Calculated properties

1. La2SeO (space group P4/mmm): GGA-PBEsol (remark: doubtful: the cell and its end members may not have kept one structure) excess enthalpy over a mechanical mixture of Fm-3m LaSe and Fm-3m LaO 385.4 meV per atom